Simulation summary

We ran DFT-PBEsol on Sr2PbO4-type dicadmium stannate (+1.2% shear strain between [001] and [010]) and found that its theoretical band gap is 0.48 eV.
We ran DFT-r2SCAN on Y2Pt3AuAl2 [P3m1] and found that its theoretical band gap is 0.00 eV.